Computed values

| formula | space group | case | method | result |
|---|---|---|---|---|
| ordered Mg0.5Hg0.5Se | I-42d | - | DFT-r2SCAN | lattice constant a 6.042 Å; lattice constant c 12.19 Å |
| B2 RuTi | Pm-3m | Mn atom occupying a Ru lattice site (MnRu), 1/16 substitution | PBEsol+DMFT | largest lasting moment of a d shell in the paramagnet 0.067 μB; largest instantaneous moment of a d shell 1.870 μB |
| AsS2Tl | P-1 | sheet, 2-layer stack | r2SCAN+rVV10 | electron affinity 3.59 eV |
| BiInS3 | Pnma | (001) surface, 6.5 Å film | r2SCAN+SOC | electron affinity 4.35 eV |